Simulation summary

RPBE//rev-vdW-DF2 run on reaction AlBrI₂* → AlI₂* + Br* on Al-terminated D023-ZrAl₃(110) (remark: this method puts whole depositions too far uphill) finished: reaction energy (each species adsorbed separately) = -0.23 eV
rev-vdW-DF2 run on step in which adsorbed NH₃ and adsorbed Cl react to give adsorbed NH₂ and adsorbed HCl on Al/Ru-terminated RuAl(110) (remark: not checked against measurements) finished: reaction energy (each species adsorbed separately) = 1.44 eV
r2SCAN+rVV10 run on Ga₂O₃ (amorphous), reaction Ga-O + NH3 → Ga-NH2 + H-O of one molecule with one Ga-O bond, at one 2.01 Å bond picked as typical, with the attacked Ga bonded to 6 O, and the leaving O to 3 Ga at angles of 112° and 136° to the bond (remark: this method missed its lab check on reaction energies; a learned potential made the glass; other bonds change too; the search is unsure in glasses with a metal; includes a lasting rearrangement of the glass) finished: reaction energy (from the free gas and the empty glass, negative if favourable) = 1.53 eV
rev-vdW-DF2//r2SCAN+rVV10 run on low-cristobalite SiO₂(101) carrying 4.9 single (Q³) SiOH groups per 100 Å², reaction O-SiHCl2* + O → O-SiCl2* + OH (hydrogen abstraction by a radical; following O-H* + SiHCl3 → O-SiHCl2* + HCl; the grafted Si is bonded to one O of the surface), 1.63 nm² cell (remark: not checked against measurements) finished: reaction energy (from the separated reactants to the separated products, at the best site found) = -0.73 eV
r2SCAN+rVV10//rev-vdW-DF2 run on the reaction PH3* → PH2* + H* on Co/Si-terminated CoSi2(110) (remark: not checked against measurements) finished: reaction energy (each species adsorbed separately) = -0.25 eV
RPBE//rev-vdW-DF2 run on reaction CH* → C* + H* on Si-terminated HfSi(210) (axes b < c < a) (remark: not checked against measurements; the surface itself rearranges) finished: reaction energy (each species adsorbed separately) = 1.01 eV
r2SCAN+rVV10//rev-vdW-DF2 run on reaction Hf(cyclo[CCHCHCHCH])Cp(NH)Cl* → HfCp(NH)Cl* + cyclo[CCHCHCHCH]* on Hf/N-terminated HfN(100) (remark: this method puts whole depositions too far uphill) finished: reaction energy (each species adsorbed separately) = 0.22 eV
rev-vdW-DF2 run on SiCl₃CH₃* dissociation into CH₃* and SiCl₃* on Co(0001) (remark: not checked against measurements) finished: reaction energy (each species adsorbed separately) = -0.78 eV